Calculations on an As vacancy with extra H near the As-terminated In0.5Ga0.5As(001)/Al2O3 interface (1.1 Å into the In0.5Ga0.5As from its upper (001) interface with Al2O3, arsenic-terminated (interface 1)) with DFT (r2SCAN) (remark: one site in one model; shallow levels aren't counted) yield a stable charge from the valence band maximum to the conduction band minimum of In0.5Ga0.5As of 2 e.